Simulation summary

r2SCAN+U gives Li2NiCoF6 in R3 a mean Bader charge (Li) of 0.92 e, a mean Bader charge (Ni) of 1.49 e, a mean Bader charge (Co) of 1.55 e and a mean Bader charge (F) of -0.81 e. r2SCAN predicts that Ba2Pd4Zn3In in #115 has a mean Bader charge (Ba) of 1.27 e, a mean Bader charge (Pd) of -0.81 e, a mean Bader charge (Zn) of 0.13 e and a mean Bader charge (In) of 0.30 e. r2SCAN+U gives Sr2CrO4 in #14 a mean Bader charge (Sr) of 1.62 e, a mean Bader charge (Cr) of 1.91 e and a mean Bader charge (O) of -1.29 e. r2SCAN predicts that Ta3Nb4Mo4 in #12 has a mean Bader charge (Ta) of 0.15 e, a mean Bader charge (Nb) of 0.34 e and a mean Bader charge (Mo) of -0.46 e. r2SCAN gives FePd2Pt5 in #139 a mean Bader charge (Fe) of 1.07 e, a mean Bader charge (Pd) of 0.09 e and a mean Bader charge (Pt) of -0.25 e. r2SCAN gives IrGa in #198 a mean Bader charge (Ir) of -0.77 e and a mean Bader charge (Ga) of 0.77 e. r2SCAN+rVV10 gives C8H12O8Si in #114 a mean Bader charge (H) of 0.08 e, a mean Bader charge (Si) of 3.32 e, a mean Bader charge (C) of 0.79 e and a mean Bader charge (O) of -1.33 e. r2SCAN+U+rVV10 predicts that KBiCuCl6 in C2 has a mean Bader charge (K) of 0.88 e, a mean Bader charge (Bi) of 1.76 e, a mean Bader charge (Cu) of 1.05 e and a mean Bader charge (Cl) of -0.61 e. r2SCAN+rVV10 predicts that C14H15IO4S in #2 has a mean Bader charge (C) of 0.17 e, a mean Bader charge (H) of 0.07 e, a mean Bader charge (O) of -1.22 e, a mean Bader charge (S) of 1.38 e and a mean Bader charge (I) of 0.11 e. r2SCAN gives Hg in #65 a mean Bader charge (Hg) of 0.00 e. r2SCAN+rVV10 predicts that K4Ag3Cl10 in #139 has a mean Bader charge (K) of 0.89 e, a mean Bader charge (Ag) of 0.83 e and a mean Bader charge (Cl) of -0.61 e. r2SCAN predicts that Ti2MnCo in #123 has a mean Bader charge (Ti) of 1.24 e, a mean Bader charge (Mn) of -1.18 e and a mean Bader charge (Co) of -1.30 e. r2SCAN gives K5Zr2F13 in #12 a mean Bader charge (K) of 0.90 e, a mean Bader charge (Zr) of 2.88 e and a mean Bader charge (F) of -0.79 e. r2SCAN gives SrNi3Sn2 in #194 a mean Bader charge (Sr) of 1.37 e, a mean Bader charge (Ni) of -0.33 e and a mean Bader charge (Sn) of -0.18 e. r2SCAN+rVV10 gives TaH6C2O2Br3 in P-1 a mean Bader charge (Ta) of 2.66 e, a mean Bader charge (H) of 0.07 e, a mean Bader charge (C) of 0.41 e, a mean Bader charge (O) of -1.16 e and a mean Bader charge (Br) of -0.53 e. r2SCAN predicts that Sr2Ag(PO4)2 in #12 has a mean Bader charge (Ag) of 1.07 e, a mean Bader charge (Sr) of 1.70 e, a mean Bader charge (P) of 3.85 e and a mean Bader charge (O) of -1.52 e.